Calculated properties

normal Zn-O bond near the interface of a-Al₂O₃ on a-InGaZn₄O₇, 0.1 Å into the amorphous InGaZn4O7 from interface 2, total charge 0, reaction: Zn-O + H2O → Zn-OH + H-O | HISS (remark: one path at one site in one model; the bonds that change differ from those named; an end point may not be fully relaxed; more than one step, with one saddle converged; the path dips below its end; not checked against measurements) | energy of the transition state relative to the final state 0.64 eV
(Sr, Sn)-codoped w-GaN with Sr on 4.17% and Sn on 4.17% of cation sites, stress-free, one quasi-random Ga44Sr2Sn2N48 cell, single domain | HSE06 (remark: not checked against measurements) | 33 component of the piezoelectric stress tensor e 0.82 C/m2 | 31 component of the piezoelectric stress tensor e -0.41 C/m2 | 15 component of the piezoelectric stress tensor e -0.31 C/m2 | e31,eff of a substrate-clamped thin film -0.64 C/m2
OH- and H-passivated Si(100)-2×1 (one of each per dimer, OH lining one side of the row and H the other), C atom (in C6H16HfN2; bonded to 2 H, N and C; one of 2 alike) of the adsorbed product of the step O-H* + O-Hf(NEtMe)3* → (O)2Hf(NEtMe)2* + HNEtMe (earlier: Hf(NEtMe)4 binds at O-H and loses NEtMe as HNEtMe), coverage 0.85 per nm² | HSE06 ΔSCF on r2SCAN+rVV10 geometries (remark: not checked against measurements; the product may have lower forms) | carbon 1s core-electron binding energy shift (ΔCEBE) from C bonded to 2 H, N and C in gaseous tetrakis(ethylmethylamino)hafnium -0.53 eV
TiN(001)–amorphous SiO₂–TiN(001) junction with O added at an areal density of 1.7 nm⁻², Ti atom (bonded to 5 N at 2.01 to 2.15 Å; 3.0 Å from the defect's centre; in the electrode's outer plane) at C on O's site (2.7 Å into the amorphous SiO2 from the electrode's outer plane) in a stack | PBEsol ΔSCF on r2SCAN geometries (remark: atoms' shifts narrowly missed their lab check; one small model of the interface; atoms move off their sites) | defect-induced shift in the Ti 2p binding energy of the same atom 0.06 eV | initial-state component of the Ti 2p CLS vs. the same atom in the defect-free cell 0.09 eV | Ti 2p ΔBE, final-state part (with defect minus without, same atom) -0.03 eV
aluminium [Fm3̄m], cleavage along a (111) plane doped with Y at Al sites, 3.63 Y per nm² or 1 per 4 primitive cells of the plane, neutral cell, cut between atomic planes 2.30 Å apart | RPBE on rescaled r2SCAN geometries (remark: not checked against measurements) | relaxed W_sep (total for the two surfaces) 1.369 J/m^2
gas-phase dissociative electron attachment e⁻ + Sn(OH)(dmamp) → Sn(dmamp)⁻ (rearranged) + OH, dmamp: 1-dimethylamino-2-methyl-2-propoxo | ωB97M-V//ωB97X-D3(BJ) (remark: not checked against measurements) | thermochemical onset at 0 K 3.78 eV
amorphous SiO2 with 4.1 OH per nm², reaction OH* + Hacac → acac* + H2O (Hacac = acetylacetone (enol)), 1.45 nm² cell | r2SCAN+rVV10 (remark: one patch of a glass that a learned potential made; the slab has a lower form) | Bader charge of the reacting Si atom at the transition state 3.35 e | Bader charge of the reacting H atom at the transition state 0.68 e
pair of neutral P and Rh atoms in vacuum, lowest electronic state found, spin-unrestricted | scalar-relativistic r2SCAN | difference between the numbers of majority- and minority-spin electrons at 1.1 Å 2 | difference between the numbers of majority- and minority-spin electrons at 1.2 Å 2 | difference between the numbers of majority- and minority-spin electrons at 1.3 Å 2 | difference between the numbers of majority- and minority-spin electrons at 1.4 Å 0.00 | difference between the numbers of majority- and minority-spin electrons at 1.5 Å 0.00 | difference between the numbers of majority- and minority-spin electrons at 1.6 Å 0.00
reaction SiHCH3* → SiCH3* + H* on Si-terminated ZrSi2(021) (axes c < a < b) | r2SCAN+rVV10//rev-vdW-DF2 (remark: not checked against measurements) | surface reaction energy ΔE, each adsorbate in its own cell -0.46 eV
adsorbed O₃ on bare Ti(0001), coverage 0.84 per nm², reacted: split into 3 × O (on Ti), 2 O-O bonds opened | rev-vdW-DF2 (remark: the program warned about an electronic state) | shortest O_ads–Ti_surf bond distance 1.92 Å
Ru(0001) (clean surface), ordered monolayer of the carboxylic acid C7H6O2 (R-COOH → RCOO* + ½ H2, R = phenyl) | BEEF-vdW on rev-vdW-DF2 geometries (remark: this kind of calculation missed its lab check) | SAM packing density with the lowest energy per adsorbate (3.17 vs 3.97 vs 4.54) 3.97 molecules/nm²
gas-phase reaction RuF5 + H2 → RuHF4 + HF | transition-state theory on PBE0-D3(BJ) (remark: not checked against measurements; oxidative addition wasn't searched) | decadic logarithm of the rate per molecule (s⁻¹) at T = 200 °C with 100 Pa of the co-reactant -0.3 | decadic logarithm of the rate per molecule (s⁻¹) at T = 300 °C with 100 Pa of the co-reactant 0.4 | decadic logarithm of the rate per molecule (s⁻¹) at T = 400 °C with 100 Pa of the co-reactant 0.9
an isolated pair of neutral Ca and Cu atoms, lowest electronic state found, head-on collision, by centre-of-mass energy | scalar-relativistic Hartree-Fock (remark: not checked against measurements) | distance of closest approach r0 at E = 3 eV 1.927 Å | distance of closest approach r0 at E = 10 eV 1.528 Å | distance of closest approach r0 at E = 30 eV 1.226 Å | distance of closest approach r0 at E = 100 eV 0.937 Å | distance of closest approach r0 at E = 300 eV 0.708 Å | distance of closest approach r0 at E = 1000 eV 0.512 Å
amorphous phase of In-Ga-Zn-O with 2:2:1 cation stoichiometry, O atom (bonded to 1 In and 2 Ga; 2.76 Å from the defect) at interstitial H (charge -1; as H on metal; nearest metals In at 1.9 Å, In at 2.0 Å, In at 2.8 Å, In at 3.1 Å and In at 3.4 Å) | LAK on r2SCAN geometries (remark: such values missed their lab check; a learned potential made the glass; usually not the lowest form at this charge) | ¹⁷O quadrupole coupling C_Q (eQV_zz/h) 4.54 MHz
gas-phase dissociation Al(iBu) → Al + iBu | ωB97M-V//ωB97X-D3(BJ) (remark: not checked against measurements) | bond strength (BDE, 0 K) 2.87 eV
substrate-free Hf₀.₅Zr₀.₅O₂ film 6 cation layers thick, cut parallel to the (010) plane of the monoclinic P21/c crystal, Hf and Zr in alternate planes, with 3 H2O taken up on each face per 27 Å² cell | r2SCAN on r2SCAN+rVV10 geometries (remark: not checked against measurements; some molecules are loosely bound and turn easily; sensitive to the arrangement of H) | absolute vacuum-level difference between the two surfaces 0.07 eV
hydroxyl-covered anatase TiO₂(001) with a terminal OH density of 4.7 × 10¹⁴ cm⁻², C atom (bonded to 3 H and C) of intact adsorbed EtSH, coverage 0.78 per nm² | PBEsol ΔSCF on r2SCAN+rVV10 geometries (remark: its lab check passed, but had no case like this; the real surface's full reconstruction is left out) | binding energy Eb of the carbon 1s level with respect to the vacuum level of the surface without adsorbates (calibrated to one measured line) 290.30 eV
wurtzite Ga₀.₇₅Sc₀.₂₅N with 50% Al on the cation sublattice, stress-free, one quasi-random Al24Sc12Ga12N48 cell, uniform polarization reversal through the layered hexagonal structure | r2SCAN (remark: not checked against measurements) | polarization reversal barrier 183.2 meV per formula unit | total energy change on polarization reversal with the dopant configuration frozen 2.8 meV per formula unit
SiCl₄ over fluorinated m-HfO₂(001) (7.6 F_br per nm²), coverage 0.95 per nm², intact | HSE06-D3//r2SCAN+rVV10 (remark: not checked against measurements; one of several forms of this termination; the surface is metastable, as it has a lower form; at best metastable, as a reacted form is lower in r2SCAN+rVV10) | E_ads (negative for stable adsorption) -0.69 eV
β-trisilicon tetranitride, Y dopant on a Si site (Y_Si), charge -2, spin 1/2, about Cs symmetry, nucleus: Y with 5 N at 2.11 to 2.75 Å, part of the defect and with the most spin | DD-PBE0 on HSE06 geometries (remark: hardly checked against measurements for such a metal; this charge is never the stable one; the orbital term is left out, and may be large; the isotropic part lacks core polarization) | isotropic part of the ⁸⁹Y hyperfine tensor -19.0 MHz | ⁸⁹Y dipolar hyperfine coupling constant T (A∥ = A_iso + 2T) -6.47 MHz
carbon [Fd3̄m], lattice C atom given an initial recoil energy, bonded to 4 C, 184-atom cell at 0 K, kicked along [-1 0.19 0], 47° from pointing at a bonded neighbour, on a line that passes 0.7 Å from the C atom 3.5 Å ahead, one trajectory after a recoil of 35.7 eV | RPBE on r2SCAN geometries (remark: not checked against measurements; run without spin, though a magnetic state lies lower) | stored defect energy after relaxation 18.24 eV
surface-bound Pt(CH₃)₂(CO)₂ on PtSi (011) in the b < a < c axis setting, Si-terminated | r2SCAN+rVV10//rev-vdW-DF2 (remark: the same calculation in rev-vdW-DF2 missed its lab check) | adsorption energy (negative values indicate binding) -1.64 eV | E_form using solid Pt and CH₄, H₂O and H₂ gases as references 5.37 eV
Sn single atom on pristine 1T-phase TiS₂ monolayer, free-standing | rev-vdW-DF2 on r2SCAN+rVV10 geometries (remark: not checked against measurements) | energy barrier for passing through the monolayer from the landing site 4.25 eV
the gas-phase dissociation NCl → N + Cl | ωB97M-V//ωB97X-D3(BJ) (remark: not checked against measurements) | bond strength (BDE, 0 K) 2.83 eV
amorphous phase of In-Ga-Zn-O with 2:1:1 cation stoichiometry, O atom (of a hydroxyl; neighbours Ga at 1.84 Å (which has 4 O), In at 2.12 Å (5 O); H at 1.018 Å; 1.02 Å from the defect) at interstitial H (charge -1; as a hydroxyl; nearest metals Ga at 2.4 Å, Zn at 2.5 Å, In at 2.6 Å, Zn at 2.7 Å and Ga at 3.1 Å) | r2SCAN (remark: not checked against measurements; a learned potential made the glass; metals trap two of the electrons, and in HSE06 such forms are almost never as stable as charge +1; includes a lasting rearrangement of the glass; without the cell's charged background, about 0.2 eV higher per unit of positive charge; with the core hole its sign may differ) | ΔEB(O 1s, initial state) with respect to the pristine-film O average 0.35 eV | initial-state O 1s core-level shift (CLS) from the same atom's binding energy in the pristine structure 0.29 eV
reaction Rh(acac)(CO)2(g) + 49/4 O3(g) → Rh(s) + 7 CO2(g) + 5/4 H2(g) + 49/4 O2(g) + 9/4 H2O(g), acac: acetylacetonate | rev-vdW-DF2 (remark: this method missed its lab check, putting depositions too far uphill) | ZPE-uncorrected reaction energy (electronic energies only) -41.64 eV | Gibbs free energy of reaction at 200 °C and 1 bar partial pressure of each gas -47.85 eV | Gibbs free energy of reaction at 300 °C and 1 bar partial pressure of each gas -49.14 eV | Gibbs free energy of reaction at 400 °C and 1 bar partial pressure of each gas -50.39 eV
SiCl₄ on the (111) face of fluorinated bixbyite In₂O₃ with 3.4 bridging F/nm², coverage 0.56 per nm², reacted: split into SiCl3 (on In and O) and Cl (on In), 1 Si-Cl bond opened | r2SCAN+rVV10 (remark: not checked against measurements; other products may be lower) | reactive adsorption energy relative to the gas-phase molecule (negative = exothermic) -1.98 eV
P2O5-SiO2 glass with an atomic ratio Si:P of 8:1 (model composition Si₃₂P₄O₇₄), reaction Si-O + HCl → Si-Cl + H-O of one molecule with one Si-O bond, at one 1.63 Å bond picked for a low product, with the attacked Si bonded to 4 O, and the leaving O to 2 Si at an angle of 137° to the bond, in the product | r2SCAN+rVV10 (remark: the glass is a bond-switching model) | Si–O distance (attacked atom to leaving atom) 3.26 Å | internuclear distance r between the attacked silicon and the chlorine of the attacking molecule 2.03 Å | Cl(molecule)–H(transferred) distance 5.06 Å | interatomic distance between the departing O and the migrating H 0.97 Å
the gas-phase dissociative ionization e⁻ + Ga(SH) → Ga⁺ + SH + 2 e⁻ | ωB97M-V//ωB97X-D3(BJ) (remark: not checked against measurements) | thermochemical onset at 0 K 9.45 eV
SiH₄(ad) + F(ad) → SiH₃(ad) + HF(ad) on RhSi(011) (MnP prototype, Si termination, b < a < c) | harmonic transition-state theory on rev-vdW-DF2 (remark: this method missed its lab check on barriers; only an estimate, as no saddle converged) | log10 of the forward rate constant in s⁻¹ at 200 °C, per site at unit coverages 2.9 | log10 of the forward rate constant in s⁻¹ at 300 °C, per site at unit coverages 4.5 | log10 of the forward rate constant in s⁻¹ at 400 °C, per site at unit coverages 5.6 | 300 °C reverse rate constant per site at unit coverages, log10(k/s⁻¹) 9.0
TiF₄ adsorbed on TiN(100) exposing both N and Ti atoms | rev-vdW-DF2 | ΔZPVE on adsorption 0.02 eV | q_Bader(ads) -0.90 e | work function change upon adsorption at one adsorbate per 1.07 nm² 0.70 eV | largest harmonic frequency of the adsorbed species 517 1/cm
WOCl₄* + Si* → WOCl₃* + SiCl* step on the (110) surface of W | rev-vdW-DF2 (remark: the barrier may be far too high, as the path may not begin at the reactant's lowest pose) | d(W–Cl) at the transition state for the bond being cleaved 3.14 Å | Cl–Si distance in the transition state, forming bond 2.25 Å | ν‡ (magnitude of the imaginary frequency, fixed slab) 70 1/cm | q_Bader(ads) at the TS -1.63 e | zero-point energy correction to the forward activation energy -0.01 eV